Compound	Symmetry	Theory	Result
monoclinic Mg2RhAu3	Pm, monoclinic	r²SCAN	volume-normalised absorption cross-section of a small spherical particle in water over 400–700 nm 17 μm²/μm³; volume-normalised absorption cross-section of a small spherical particle in water over 700–1350 nm 5.6 μm²/μm³
rhombohedral Ce7BBr12	R-3, rhombohedral	r²SCAN+U	n(Ce 5d) per atom summed over filled states 1.8; barycentre of the filled part of the Ce 5d band referenced to the valence band edge Ev -3.35 eV; n(Ce 4f) per atom summed over filled states 1.2; barycentre of the filled part of the Ce 4f band referenced to the valence band edge Ev -1.43 eV; n(B 2p) per atom summed over filled states 2.4; barycentre of the filled part of the B 2p band referenced to the valence band edge Ev -1.30 eV